{"formula": "Ho-doped tetragonal (P42/nmc) ZrO2 with Ho on 12.5% of cation sites and compensating vacancies on 3.12% of O sites", "case": "stress-free, one quasi-random Zr28Ho4O62 cell", "xc": "HSE06 on r²SCAN+rVV10 geometries", "remark": "the same calculation in r2SCAN+rVV10 missed its lab check; a more distorted form of the stress-free polar phase is lower", "energy relative to the polar Pca21 phase [meV per formula unit]": -41.7}